DFT results

lone Pd adatom at a square-microfaceted A step on Al(111)
functional: transition-state theory on RPBE with r2SCAN+rVV10's prefactor
remark: the same calculation in r2SCAN+rVV10 missed its lab check on barriers; the adatom is metastable, as it's lower once it enters or rearranges the surface
hopping rate per path for step descent at 25 °C: 520 s⁻¹
hopping rate per path for step descent at 100 °C: 47000 s⁻¹
hopping rate per path for step descent at 250 °C: 7.9e+06 s⁻¹
hopping rate per path for step descent at 400 °C: 1.4e+08 s⁻¹

single copper adatom at the B-type step edge, with its triangular microfacet, on palladium (111)
functional: transition-state theory on r2SCAN+rVV10 with PBEsol's prefactor
remark: this method missed its lab check on barriers; the slab's magnetism may be an artefact
hopping rate per path for step descent at 25 °C: 80 s⁻¹
hopping rate per path for step descent at 100 °C: 10000 s⁻¹
hopping rate per path for step descent at 250 °C: 2.6e+06 s⁻¹
hopping rate per path for step descent at 400 °C: 5.5e+07 s⁻¹

lone Cu adatom at a square-microfaceted A step on Mg(0001)
functional: transition-state theory on r2SCAN+rVV10
remark: this method missed its lab check on barriers; the adatom is metastable, as it's lower once it enters or rearranges the surface
hopping rate per path for step descent at 25 °C: 2.8e+06 s⁻¹
hopping rate per path for step descent at 100 °C: 4.4e+07 s⁻¹
hopping rate per path for step descent at 250 °C: 1e+09 s⁻¹
hopping rate per path for step descent at 400 °C: 5.8e+09 s⁻¹

a single Sn adatom at an A step (with a square microfacet) of Ni(111)
functional: transition-state theory on RPBE
remark: the same calculation in r2SCAN+rVV10 missed its lab check on barriers
hopping rate per path for step descent at 25 °C: 130000 s⁻¹
hopping rate per path for step descent at 100 °C: 3.3e+06 s⁻¹
hopping rate per path for step descent at 250 °C: 1.2e+08 s⁻¹
hopping rate per path for step descent at 400 °C: 9.4e+08 s⁻¹

single zirconium adatom at the B-type step edge, with its triangular microfacet, on ruthenium (0001)
functional: transition-state theory on PBEsol
remark: the same calculation in r2SCAN+rVV10 missed its lab check on barriers
hopping rate per path for step descent at 25 °C: 6e-05 s⁻¹
hopping rate per path for step descent at 100 °C: 0.13 s⁻¹
hopping rate per path for step descent at 250 °C: 820 s⁻¹
hopping rate per path for step descent at 400 °C: 110000 s⁻¹

lone Au adatom at a square-microfaceted A step on Ir(111)
functional: transition-state theory on PBEsol with r2SCAN+rVV10's prefactor
remark: the same calculation in r2SCAN+rVV10 missed its lab check on barriers; only a scale, as the barrier is under 3 kT
hopping rate per path for step descent at 100 °C: 5e+10 s⁻¹
hopping rate per path for step descent at 250 °C: 1.2e+11 s⁻¹
hopping rate per path for step descent at 400 °C: 1.9e+11 s⁻¹

single nickel adatom at the B-type step edge, with its triangular microfacet, on rhodium (111)
functional: transition-state theory on RPBE with PBEsol's prefactor
remark: the same calculation in r2SCAN+rVV10 missed its lab check on barriers
hopping rate per path for step descent at 25 °C: 16000 s⁻¹
hopping rate per path for step descent at 100 °C: 710000 s⁻¹
hopping rate per path for step descent at 250 °C: 5.2e+07 s⁻¹
hopping rate per path for step descent at 400 °C: 5.6e+08 s⁻¹